First-principles data

Mg2Zn3Se5 (100) surface (I-4m2), t_film = 4.1 Å; DFT-r2SCAN; surface formation energy: 0.38 J/m2
AgRu (R-3m), (11-20) surface, 6.8 Å film; DFT-r2SCAN; surface formation energy: 1.57 J/m2
La3LuO4Bi4S8 (I4mm); rev-vdW-DF2; mean atomic volume: 22.4 A^3/atom
Ca4PdAu2Ag (R-3m); PET-OMat-S (machine-learned potential); lowest zone-center optical phonon frequency (negative if imaginary): 39.80 cm⁻¹
Bi2Si2O7 (110) surface (C2/m), t_film = 11.1 Å; DFT-PBEsol; valence band maximum below the vacuum level: 6.30 eV
Y3Ag2Al (10-10) surface (P-3m1), t_film = 13.1 Å; rev-vdW-DF2; work function: 3.30 eV
Sr3Bi2O (Cmcm); r²SCAN+D3(BJ); E_f: -1.68 eV/atom
RuCuGa2 (P4/mmm); LDA (VWN); N(E) within ~0.2 eV of EF: 0.309 states/eV per atom; mean Fermi speed: 6.326 10⁵ m/s
La4Pt3Au (Pm-3m), neutral antisite Au on the La sublattice (next to 2 Au and 4 Pt), pure-element reservoirs, 32-atom supercell; DFT-HSE06 (remark: doubtful: it includes the strain energy of another functional's geometry); defect formation enthalpy ΔHf: 2.05 eV
ZnMn3O7 (R-3), Li substituting for Zn, 1 in 4; DFT-PBEsol (remark: not the ground state); total spin moment per cell: 35 μ_B; max. atomic spin moment ms: 2.513 μ_B
Ag2CdGeS4 (I-4); DFT-PBEsol; E_f: -0.35 eV/atom
InGaP2 (Cm); mTASK; calculated band gap: 2.31 eV [measured: Ga0.5In0.5P (alloy, F-43m): band gap 1.92 eV (298 K, totally disordered alloy, near 1:1 Ga:In)]